Simulation summary

1. PtPd₃ (Cmmm): GGA-PBEsol DOS within ~0.2 eV of EF 2.007 states/eV per atom, mean magnitude of the group velocity on the Fermi surface 2.724 10⁵ m/s, modulus of rigidity (Hill average) 62.17 GPa, Young's modulus (Voigt–Reuss–Hill average) 170.9 GPa, Voigt-Reuss-Hill Poisson ratio ν_VRH 0.375, polycrystalline longitudinal sound velocity 4.609 km/s
2. HgPbS₂ (P4̄m2): r²SCAN formation energy per atom -0.30 eV atom⁻¹
3. YIrCoO₆ (P312): MACE-MPA-0 (machine-learned potential) (remark: not the ground state) average volume per atom 12.2 A^3/atom
4. Ti₂Zr₂GeSi (P4mm): rev-vdW-DF2 (remark: doubtful: it includes the strain energy of another functional's geometry) formation energy per atom -0.44 eV atom⁻¹